DFT results

RPBE gives the (111) facet of Pd3Se4 in Fd-3m, No. 227 an adsorption energy of OH calculated with the RPBE functional of 0.86 eV, an adsorption energy of OOH calculated with the RPBE functional of 3.84 eV and an E_ads(OH) − E_ads(OOH) (RPBE) of -2.979 eV.

RPBE predicts that the (10-10) facet of Ga3ZnTi5 in P63/mcm, No. 193 has an adsorption energy of OH calculated with the RPBE functional of -2.31 eV, an Ead of Cl using RPBE of -2.58 eV and an energy of adsorption of Cl minus that of OH using the Hammer–Hansen–Nørskov revised PBE (RPBE) functional of -0.274 eV.